Computed values

At the TPSS level, hexagonal OZr [P-62m] shows a calculated band-gap energy of 0.00 eV. According to PBEsol, Ag3F7Hf [Cm] has a calculated band-gap energy of 1.41 eV.